Relaxed structures from a DFT study of O3 adsorbed on Rh(211) precovered with 2.8 CH2CHCH2 per nm²

They can include metastable forms and reference structures, such as a clean host or a free molecule. Learned potentials proposed many of the starting structures, and made any amorphous part.

A slab (C9H15O3Rh72), relaxed in rev-vdW-DF2 with the first 36 atoms held:
99
Lattice="10.4379 0 0 -2.0876 10.227 0 0 0 25" pbc="T T F"
Rh 9.394 0.852 6
Rh 7.307 2.557 6
Rh 5.219 4.261 6
Rh 3.131 5.966 6
Rh 1.044 7.67 6
Rh -1.044 9.375 6
Rh 3.479 0 6.778
Rh 1.392 1.704 6.778
Rh -0.696 3.409 6.778
Rh 7.654 5.114 6.778
Rh 5.567 6.818 6.778
Rh 3.479 8.523 6.778
Rh 5.915 0.852 7.556
Rh 3.827 2.557 7.556
Rh 1.74 4.261 7.556
Rh -0.348 5.966 7.556
Rh 8.002 7.67 7.556
Rh 5.915 9.375 7.556
Rh 0 0 8.334
Rh 8.35 1.704 8.334
Rh 6.263 3.409 8.334
Rh 4.175 5.114 8.334
Rh 2.088 6.818 8.334
Rh 0 8.523 8.334
Rh 2.436 0.852 9.112
Rh 0.348 2.557 9.112
Rh 8.698 4.261 9.112
Rh 6.611 5.966 9.112
Rh 4.523 7.67 9.112
Rh 2.436 9.375 9.112
Rh 6.959 0 9.89
Rh 4.871 1.704 9.89
Rh 2.783 3.409 9.89
Rh 0.696 5.114 9.89
Rh -1.392 6.818 9.89
Rh 6.959 8.523 9.89
Rh 7.306 2.543 10.649
Rh 5.209 4.242 10.639
Rh 3.126 5.967 10.637
Rh 1.034 7.668 10.642
Rh 9.381 0.846 10.663
Rh -1.054 9.365 10.652
Rh 1.376 1.693 11.422
Rh 9.733 3.399 11.435
Rh 7.662 5.082 11.431
Rh 5.557 6.805 11.388
Rh 3.445 8.525 11.428
Rh 1.38 10.208 11.445
Rh 5.898 0.877 12.209
Rh 3.819 2.572 12.212
Rh 1.736 4.255 12.184
Rh -0.346 5.958 12.223
Rh 7.999 7.689 12.178
Rh 5.904 9.384 12.221
Rh 0.001 0.009 13.007
Rh 8.325 1.673 12.998
Rh 6.254 3.428 12.982
Rh 4.183 5.123 12.986
Rh 2.078 6.802 12.997
Rh -0.011 8.523 13.014
Rh 2.439 0.878 13.711
Rh 6.608 5.975 13.684
Rh 4.532 7.605 13.653
Rh 0.321 2.542 13.808
Rh 2.399 9.323 13.789
Rh 8.65 4.25 13.89
Rh 4.848 1.742 14.477
Rh 2.805 3.468 14.488
Rh 0.708 5.13 14.461
Rh 9.01 6.847 14.455
Rh 6.959 8.534 14.491
Rh 4.799 10.08 14.501
H 7.804 2.117 15.525
C 8.627 2.829 15.664
O 2.575 9.033 15.742
C -0.466 2.285 15.757
H 9.991 1.204 15.923
H 4.152 5.367 15.86
O 5.527 2.131 16.039
C 8.253 4.147 16.014
H 1.993 6.713 16.142
O 3.863 9.419 16.084
H 7.195 4.343 16.211
C 3.617 4.467 16.189
H -1.724 9.758 16.158
C 1.451 5.771 16.309
C 8.268 8.77 16.31
H 0.207 2.825 16.433
C -1.229 7.673 16.366
C 2.241 4.584 16.506
H -0.179 7.976 16.461
H 8.965 4.764 16.568
C 6.889 8.687 16.625
H 4.225 3.722 16.708
H 6.354 9.588 16.935
H 0.585 5.871 16.971
H 8.921 6.845 17.03
H 6.481 7.753 17.027
H 1.797 3.781 17.104

A slab (C9H15O3Rh72), relaxed in rev-vdW-DF2 with the first 36 atoms held:
99
Lattice="10.4379 0 0 -2.0876 10.227 0 0 0 25" pbc="T T F"
Rh 9.394 0.852 6
Rh 7.307 2.557 6
Rh 5.219 4.261 6
Rh 3.131 5.966 6
Rh 1.044 7.67 6
Rh -1.044 9.375 6
Rh 3.479 0 6.778
Rh 1.392 1.704 6.778
Rh -0.696 3.409 6.778
Rh 7.654 5.114 6.778
Rh 5.567 6.818 6.778
Rh 3.479 8.523 6.778
Rh 5.915 0.852 7.556
Rh 3.827 2.557 7.556
Rh 1.74 4.261 7.556
Rh -0.348 5.966 7.556
Rh 8.002 7.67 7.556
Rh 5.915 9.375 7.556
Rh 0 0 8.334
Rh 8.35 1.704 8.334
Rh 6.263 3.409 8.334
Rh 4.175 5.114 8.334
Rh 2.088 6.818 8.334
Rh 0 8.523 8.334
Rh 2.436 0.852 9.112
Rh 0.348 2.557 9.112
Rh 8.698 4.261 9.112
Rh 6.611 5.966 9.112
Rh 4.523 7.67 9.112
Rh 2.436 9.375 9.112
Rh 6.959 0 9.89
Rh 4.871 1.704 9.89
Rh 2.783 3.409 9.89
Rh 0.696 5.114 9.89
Rh -1.392 6.818 9.89
Rh 6.959 8.523 9.89
Rh 5.21 4.243 10.643
Rh 3.126 5.964 10.638
Rh 1.037 7.668 10.64
Rh 9.382 0.846 10.664
Rh 7.307 2.543 10.651
Rh -1.053 9.366 10.652
Rh 1.379 1.691 11.423
Rh 9.737 3.398 11.435
Rh 7.662 5.082 11.431
Rh 5.557 6.803 11.391
Rh 3.447 8.524 11.429
Rh 1.38 10.205 11.448
Rh 5.903 0.877 12.208
Rh 3.817 2.569 12.219
Rh 1.735 4.251 12.178
Rh -0.351 5.965 12.209
Rh 7.999 7.686 12.179
Rh 5.906 9.384 12.223
Rh 0 0.007 13.008
Rh 8.336 1.675 13.003
Rh 6.257 3.43 12.983
Rh 4.182 5.122 13.002
Rh 2.079 6.801 12.991
Rh -0.011 8.516 13.013
Rh 2.44 0.862 13.711
Rh 6.61 5.972 13.689
Rh 4.533 7.606 13.656
Rh 0.34 2.543 13.808
Rh 2.401 9.322 13.793
Rh 8.666 4.255 13.878
Rh 0.732 5.129 14.445
Rh 4.851 1.731 14.466
Rh 2.798 3.457 14.506
Rh 9.016 6.841 14.458
Rh 6.962 8.53 14.493
Rh 4.801 10.077 14.507
H 7.894 2.058 15.507
C 8.678 2.813 15.661
O 2.578 9.032 15.746
C -0.393 2.341 15.787
H 10.133 1.271 16.001
O 5.595 2.191 15.98
C 8.233 4.114 15.991
H 3.691 5.515 16.018
O 3.863 9.426 16.089
H -1.653 9.713 16.129
H 7.162 4.255 16.164
C 2.793 4.93 16.253
C 1.546 5.667 16.293
H 1.663 6.757 16.299
C 8.312 8.741 16.307
H 0.242 2.954 16.435
C -1.219 7.619 16.388
H -0.163 7.889 16.504
H 8.901 4.765 16.559
C 6.929 8.712 16.622
C 2.967 3.586 16.654
H 3.964 3.233 16.919
H 6.43 9.637 16.918
H 0.793 5.296 17.006
H 8.897 6.798 17.045
H 6.491 7.801 17.045
H 2.138 3.05 17.128

A slab (C9H15O3Rh72), relaxed in rev-vdW-DF2 with the first 36 atoms held:
99
Lattice="10.4379 0 0 -2.0876 10.227 0 0 0 25" pbc="T T F"
Rh 9.394 0.852 6
Rh 7.307 2.557 6
Rh 5.219 4.261 6
Rh 3.131 5.966 6
Rh 1.044 7.67 6
Rh -1.044 9.375 6
Rh 3.479 0 6.778
Rh 1.392 1.704 6.778
Rh -0.696 3.409 6.778
Rh 7.654 5.114 6.778
Rh 5.567 6.818 6.778
Rh 3.479 8.523 6.778
Rh 5.915 0.852 7.556
Rh 3.827 2.557 7.556
Rh 1.74 4.261 7.556
Rh -0.348 5.966 7.556
Rh 8.002 7.67 7.556
Rh 5.915 9.375 7.556
Rh 0 0 8.334
Rh 8.35 1.704 8.334
Rh 6.263 3.409 8.334
Rh 4.175 5.114 8.334
Rh 2.088 6.818 8.334
Rh 0 8.523 8.334
Rh 2.436 0.852 9.112
Rh 0.348 2.557 9.112
Rh 8.698 4.261 9.112
Rh 6.611 5.966 9.112
Rh 4.523 7.67 9.112
Rh 2.436 9.375 9.112
Rh 6.959 0 9.89
Rh 4.871 1.704 9.89
Rh 2.783 3.409 9.89
Rh 0.696 5.114 9.89
Rh -1.392 6.818 9.89
Rh 6.959 8.523 9.89
Rh 3.126 5.963 10.645
Rh 9.386 0.844 10.651
Rh 7.301 2.545 10.653
Rh 5.206 4.254 10.654
Rh 1.036 7.655 10.651
Rh -1.052 9.365 10.656
Rh 1.373 1.689 11.417
Rh 9.733 3.382 11.424
Rh 7.642 5.094 11.399
Rh 5.546 6.821 11.427
Rh 3.469 8.509 11.42
Rh 1.383 10.201 11.432
Rh 5.899 0.85 12.201
Rh 3.828 2.564 12.22
Rh 1.732 4.258 12.174
Rh -0.349 5.961 12.221
Rh 8.018 7.669 12.19
Rh 5.902 9.376 12.234
Rh 8.345 1.698 13.015
Rh 6.265 3.417 13.017
Rh 4.176 5.11 13.008
Rh 2.101 6.82 12.988
Rh -0.006 8.516 13.008
Rh 8.344 10.221 13.021
Rh 2.431 0.825 13.682
Rh 8.678 4.254 13.688
Rh 6.603 5.948 13.686
Rh 0.316 2.513 13.806
Rh 4.532 7.632 13.785
Rh 2.401 9.377 13.77
Rh 0.673 5.126 14.424
Rh 6.972 0.03 14.477
Rh 4.847 1.745 14.479
Rh 2.719 3.376 14.453
Rh 9.05 6.783 14.491
Rh 6.963 8.48 14.46
O 4.027 7.371 15.704
O 2.196 8.828 15.678
C 0.379 2.26 15.909
O 2.623 7.486 15.912
H 0.236 1.196 16.132
H 8.041 1.778 16.181
H -0.472 2.875 16.245
H 6.089 3.384 16.176
C 7.364 0.93 16.33
C 5.409 2.538 16.343
C 1.69 2.796 16.293
C 1.939 4.204 16.273
H 1.02 4.866 16.341
H -0.293 8.317 16.393
C 5.973 1.237 16.516
C -0.809 7.352 16.455
C 7.35 8.467 16.512
C 8.214 7.309 16.564
H 7.828 9.43 16.741
H 2.394 2.126 16.799
H 2.777 4.663 16.805
H 7.77 0.125 16.947
H 4.516 2.785 16.922
H 7.749 6.363 16.863
H -0.225 6.558 16.925
H 5.348 0.459 16.966
H 6.361 8.332 16.969

A slab (C9H15O3Rh72), relaxed in rev-vdW-DF2 with the first 36 atoms held:
99
Lattice="10.4379 0 0 -2.0876 10.227 0 0 0 25" pbc="T T F"
Rh 9.394 0.852 6
Rh 7.307 2.557 6
Rh 5.219 4.261 6
Rh 3.131 5.966 6
Rh 1.044 7.67 6
Rh -1.044 9.375 6
Rh 3.479 0 6.778
Rh 1.392 1.704 6.778
Rh -0.696 3.409 6.778
Rh 7.654 5.114 6.778
Rh 5.567 6.818 6.778
Rh 3.479 8.523 6.778
Rh 5.915 0.852 7.556
Rh 3.827 2.557 7.556
Rh 1.74 4.261 7.556
Rh -0.348 5.966 7.556
Rh 8.002 7.67 7.556
Rh 5.915 9.375 7.556
Rh 0 0 8.334
Rh 8.35 1.704 8.334
Rh 6.263 3.409 8.334
Rh 4.175 5.114 8.334
Rh 2.088 6.818 8.334
Rh 0 8.523 8.334
Rh 2.436 0.852 9.112
Rh 0.348 2.557 9.112
Rh 8.698 4.261 9.112
Rh 6.611 5.966 9.112
Rh 4.523 7.67 9.112
Rh 2.436 9.375 9.112
Rh 6.959 0 9.89
Rh 4.871 1.704 9.89
Rh 2.783 3.409 9.89
Rh 0.696 5.114 9.89
Rh -1.392 6.818 9.89
Rh 6.959 8.523 9.89
Rh 9.386 0.839 10.648
Rh 7.297 2.547 10.644
Rh 5.203 4.254 10.648
Rh -1.053 9.361 10.646
Rh 3.116 5.957 10.659
Rh 1.036 7.654 10.662
Rh 1.384 1.693 11.392
Rh 9.724 3.396 11.396
Rh 7.634 5.098 11.403
Rh 5.531 6.815 11.435
Rh 3.469 8.51 11.421
Rh 1.387 10.2 11.427
Rh 5.913 0.84 12.196
Rh 3.843 2.563 12.21
Rh 1.735 4.275 12.193
Rh -0.332 5.962 12.218
Rh 8.003 7.679 12.184
Rh 5.903 9.358 12.245
Rh 0.011 0.01 13.014
Rh 8.357 1.701 12.993
Rh 6.256 3.406 13.01
Rh 4.169 5.103 13.02
Rh 2.085 6.819 13.018
Rh -0.015 8.523 13.005
Rh 2.421 0.858 13.697
Rh 0.336 2.521 13.669
Rh 8.654 4.25 13.684
Rh 6.6 5.944 13.693
Rh 4.527 7.637 13.797
Rh 2.397 9.398 13.761
Rh 8.999 6.784 14.433
Rh 7.008 0.065 14.48
Rh 4.845 1.725 14.47
Rh 2.712 3.384 14.464
Rh 0.605 4.992 14.514
Rh 6.979 8.493 14.488
O 3.98 7.394 15.696
O 2.166 8.877 15.666
H 8.139 2.042 15.929
O 2.573 7.521 15.869
C 7.656 1.097 16.204
H 5.968 3.279 16.277
C -1.174 7.691 16.296
H -0.197 8.191 16.299
C 5.448 2.316 16.38
C 8.103 8.569 16.392
C 6.259 1.135 16.497
H -0.068 3.188 16.472
C 2.563 3.989 16.467
C 0.059 4.276 16.486
H 8.293 9.648 16.467
C 1.365 4.811 16.568
C 6.787 8.079 16.587
H 3.499 4.507 16.712
H 6.639 7.006 16.744
H 8.289 0.418 16.778
H 2.477 2.991 16.928
H -0.79 4.828 16.89
H 1.491 5.855 16.869
H 5.806 0.267 16.988
H 4.556 2.348 17.01
H -1.213 6.811 16.958
H 5.997 8.703 17.004

A slab (C9H15O3Rh72), relaxed in rev-vdW-DF2 with the first 36 atoms held:
99
Lattice="10.4379 0 0 -2.0876 10.227 0 0 0 27.5" pbc="T T F"
Rh 9.394 0.852 6
Rh 7.307 2.557 6
Rh 5.219 4.261 6
Rh 3.131 5.966 6
Rh 1.044 7.67 6
Rh -1.044 9.375 6
Rh 3.479 0 6.778
Rh 1.392 1.704 6.778
Rh -0.696 3.409 6.778
Rh 7.654 5.114 6.778
Rh 5.567 6.818 6.778
Rh 3.479 8.523 6.778
Rh 5.915 0.852 7.556
Rh 3.827 2.557 7.556
Rh 1.74 4.261 7.556
Rh -0.348 5.966 7.556
Rh 8.002 7.67 7.556
Rh 5.915 9.375 7.556
Rh 0 0 8.334
Rh 8.35 1.704 8.334
Rh 6.263 3.409 8.334
Rh 4.175 5.114 8.334
Rh 2.088 6.818 8.334
Rh 0 8.523 8.334
Rh 2.436 0.852 9.112
Rh 0.348 2.557 9.112
Rh 8.698 4.261 9.112
Rh 6.611 5.966 9.112
Rh 4.523 7.67 9.112
Rh 2.436 9.375 9.112
Rh 6.959 0 9.89
Rh 4.871 1.704 9.89
Rh 2.783 3.409 9.89
Rh 0.696 5.114 9.89
Rh -1.392 6.818 9.89
Rh 6.959 8.523 9.89
Rh 9.382 0.835 10.655
Rh 7.293 2.542 10.65
Rh 5.203 4.248 10.652
Rh 3.116 5.952 10.656
Rh 1.03 7.653 10.662
Rh -1.057 9.359 10.653
Rh 1.38 1.693 11.4
Rh 9.724 3.398 11.401
Rh 7.637 5.096 11.41
Rh 5.547 6.807 11.405
Rh 3.468 8.508 11.405
Rh 1.377 10.209 11.405
Rh 5.927 0.853 12.193
Rh 3.839 2.565 12.212
Rh 1.735 4.274 12.188
Rh -0.335 5.966 12.224
Rh 8.004 7.681 12.192
Rh 5.913 9.376 12.237
Rh 0.01 0.006 13.026
Rh 8.36 1.708 13.006
Rh 6.25 3.407 13.026
Rh 4.168 5.115 13.033
Rh 2.086 6.823 13.036
Rh -0.007 8.519 13.03
Rh 2.423 0.845 13.704
Rh 0.332 2.536 13.686
Rh 8.667 4.253 13.698
Rh 6.586 5.955 13.694
Rh 4.494 7.664 13.706
Rh 2.422 9.361 13.698
Rh 6.97 0.034 14.482
Rh 4.809 1.647 14.461
Rh 2.722 3.378 14.453
Rh 0.642 5.038 14.501
Rh 8.977 6.792 14.451
Rh 6.919 8.474 14.493
H 8.031 2.096 15.9
C 7.663 1.105 16.193
C 5.349 2.084 16.424
H 5.779 3.094 16.404
C 2.77 4.08 16.418
C -1.33 7.657 16.354
H -0.338 8.118 16.448
C 7.981 8.573 16.429
C 6.283 0.99 16.517
C 1.649 5.002 16.477
H 8.204 9.643 16.531
C 0.31 4.547 16.574
H 3.758 4.522 16.591
H 1.866 6.068 16.62
C 6.652 8.112 16.599
H 8.395 0.505 16.733
H 0.134 3.472 16.7
H 6.481 7.043 16.767
H 5.939 0.089 17.037
H 4.443 1.99 17.03
H 2.601 3.13 16.95
H -0.452 5.191 17.007
H 8.986 6.755 16.971
H 5.893 8.766 17.029
O 0.872 1.35 17.858
O 9.712 0.479 19.136
O 0.466 0.987 19.058

A slab (C9H15O3Rh72), relaxed in rev-vdW-DF2 with the first 36 atoms held:
99
Lattice="10.4379 0 0 -2.0876 10.227 0 0 0 27.5" pbc="T T F"
Rh 9.394 0.852 6
Rh 7.307 2.557 6
Rh 5.219 4.261 6
Rh 3.131 5.966 6
Rh 1.044 7.67 6
Rh -1.044 9.375 6
Rh 3.479 0 6.778
Rh 1.392 1.704 6.778
Rh -0.696 3.409 6.778
Rh 7.654 5.114 6.778
Rh 5.567 6.818 6.778
Rh 3.479 8.523 6.778
Rh 5.915 0.852 7.556
Rh 3.827 2.557 7.556
Rh 1.74 4.261 7.556
Rh -0.348 5.966 7.556
Rh 8.002 7.67 7.556
Rh 5.915 9.375 7.556
Rh 0 0 8.334
Rh 8.35 1.704 8.334
Rh 6.263 3.409 8.334
Rh 4.175 5.114 8.334
Rh 2.088 6.818 8.334
Rh 0 8.523 8.334
Rh 2.436 0.852 9.112
Rh 0.348 2.557 9.112
Rh 8.698 4.261 9.112
Rh 6.611 5.966 9.112
Rh 4.523 7.67 9.112
Rh 2.436 9.375 9.112
Rh 6.959 0 9.89
Rh 4.871 1.704 9.89
Rh 2.783 3.409 9.89
Rh 0.696 5.114 9.89
Rh -1.392 6.818 9.89
Rh 6.959 8.523 9.89
Rh 9.38 0.839 10.651
Rh 7.291 2.543 10.654
Rh 5.204 4.245 10.662
Rh 3.117 5.951 10.656
Rh 1.032 7.653 10.657
Rh -1.057 9.36 10.651
Rh 1.375 1.687 11.41
Rh 9.724 3.399 11.404
Rh 7.641 5.098 11.405
Rh 5.55 6.8 11.406
Rh 3.468 8.513 11.401
Rh 1.373 10.217 11.402
Rh 5.909 0.866 12.187
Rh 3.839 2.556 12.225
Rh 1.74 4.274 12.195
Rh -0.349 5.969 12.236
Rh 8.014 7.671 12.192
Rh 5.929 9.383 12.212
Rh 8.347 1.705 13.026
Rh 6.259 3.416 13.034
Rh 4.164 5.109 13.036
Rh 2.098 6.827 13.032
Rh 0.01 8.529 13.01
Rh 8.341 10.222 13.028
Rh 2.414 0.843 13.702
Rh 0.325 2.54 13.69
Rh 8.664 4.252 13.701
Rh 6.593 5.952 13.697
Rh 4.509 7.665 13.704
Rh 2.42 9.365 13.692
Rh 4.818 10.202 14.445
Rh 4.838 1.659 14.508
Rh 2.706 3.374 14.46
Rh 0.64 5.051 14.492
Rh -1.386 6.845 14.477
Rh 6.895 8.461 14.463
H -0.348 8.858 15.972
C -0.723 7.858 16.224
C 7.083 0.757 16.371
C 5.997 1.715 16.427
C 2.693 4.089 16.429
H 8.09 1.175 16.491
H 6.254 2.779 16.499
C 1.604 5.049 16.476
C 8.33 7.729 16.525
C 7.402 8.829 16.45
H 7.837 9.838 16.475
C 4.651 1.324 16.626
C 0.25 4.635 16.568
H 1.864 6.105 16.615
H 0.039 3.57 16.706
H 3.694 4.478 16.657
H -0.002 7.227 16.745
H 4.433 0.268 16.816
H 2.459 3.146 16.947
H -0.513 5.296 16.979
H 7.971 6.81 17.003
H 6.489 8.717 17.042
H 4.827 10.067 16.955
H 3.959 2.029 17.078
O 5.679 4.737 18.605
O 6.795 3.234 19.795
O 5.922 4.188 19.766
